First-principles data

According to MS-PBEl, SrAu2 (Fd-3m) has a heat of formation of -0.6 eV per atom.
At the rVV10+SOC level, TlY$_{2}$CsSe$_{4}$ (P-6m2) shows a heat of formation of -1.6 eV per atom.
At the r2SCAN level, Al2NP (Pmn21) shows a heat of formation of -0.9 eV per atom.
At the PET-MAD-S 1.6 (machine-learned potential) level, Cs2Ge2BrCl5 (Cm) shows a heat of formation of -1.4 eV per atom.
According to PBEsol, LiRbS (P-6m2) has a heat of formation of -1.2 eV per atom.
According to r2SCAN+D3(BJ)-ATM+SOC, Al$_{2}$In$_{3}$N$_{3}$Sb$_{2}$ (R3m) (remark: doubtful: it includes the strain energy of another functional's geometry) has a heat of formation of -0.1 eV per atom.
According to PET-OMat-S (machine-learned potential), TiAl3Co4 (Im-3m) has a heat of formation of -0.6 eV per atom.
According to vdW-DF3-opt1, cadmium selenide (P3$_{2}$21) has a heat of formation of -0.5 eV per atom. In experiments on CdSe (α, P63mc), the formation enthalpy is -139 kJ/mol (298.15 K, from vapour pressure at 813-1013 K, Knudsen effusion).
According to PBEsol, PdCaTe (P-6m2) has a heat of formation of -1.1 eV per atom.
According to rev-vdW-DF2, Pt3S4Se2 (P3m1) has a heat of formation of -0.5 eV per atom.
According to AM05, Ni$_{6}$Co$_{2}$FeMn (Pm) (remark: doubtful: it includes the strain energy of another functional's geometry) has a heat of formation of 0.0 eV per atom.
According to r2SCAN, LiNO₂ (Imm2) has a heat of formation of -1.0 eV per atom. When LiNO2 (phase not stated) is measured, the formation enthalpy is -372.4 kJ/mol (298 K).
According to SevenNet-l3i5 (machine-learned potential), CsK2Br3 (Immm) has a heat of formation of -1.8 eV per atom.
At the r2SCAN level, Sn$_{2}$ZnCdAs$_{4}$ (I-4) shows a heat of formation of -0.2 eV per atom.
According to r2SCAN+SOC, Sc$_{2}$Se$_{2}$Te (Immm) (remark: doubtful: it includes the strain energy of another functional's geometry) has a heat of formation of -1.8 eV per atom.
At the PBEsol level, BaMgAu2Ga2 (P-3m1) shows a heat of formation of -0.6 eV per atom.
According to r2SCAN, GaGd$_{3}$O$_{6}$ (R3) has a heat of formation of -3.2 eV per atom.
According to WC, CaCs$_{2}$H$_{4}$ (I4/mmm) has a heat of formation of -0.5 eV per atom.
At the HSE06 level, Ti4AlSnC2 (P-6m2) (remark: doubtful: it includes the strain energy of another functional's geometry) shows a heat of formation of -0.8 eV per atom.
At the BEEF-vdW level, La$_{2}$Ag$_{2}$SiGa (P3m1) shows a heat of formation of -0.5 eV per atom.
At the RPA@r2SCAN level, RhPd$_{3}$ (Pm-3m) shows a heat of formation of 0.1 eV per atom.
At the r2SCAN level, MgLu2TiO6 (R-3) shows a heat of formation of -3.5 eV per atom.
According to r2SCAN, InAuRhY (Pmmm) has a heat of formation of -0.6 eV per atom.
According to PBEsol+D3(BJ), CaIn2GaAl (I-4m2) has a heat of formation of -0.2 eV per atom.
At the LAK level, CuIrMg$_{4}$ (I422) (remark: doubtful: it includes the strain energy of another functional's geometry) shows a heat of formation of -0.3 eV per atom.
At the r2SCAN level, Mg3CdS3Se (Cm) shows a heat of formation of -1.4 eV per atom.
At the r2SCAN+SOC level, GaZnRhMg (F-43m) shows a heat of formation of -0.3 eV per atom.
At the BLYP level, CsCo2P2 (I4/mmm) shows a heat of formation of -0.6 eV per atom.
According to optB86b-vdW, CuZnPb$_{4}$O$_{6}$ (C2/m) (remark: doubtful: it includes the strain energy of another functional's geometry) has a heat of formation of -1.1 eV per atom.
At the r2SCAN level, Au2CuSn (R3m) shows a heat of formation of 0.0 eV per atom.
At the LDA level, AlSiSe (R-3m) shows a heat of formation of -0.5 eV per atom.
According to LDA, ZnCd$_{6}$S$_{2}$Se$_{5}$ (R3m) has a heat of formation of -0.6 eV per atom.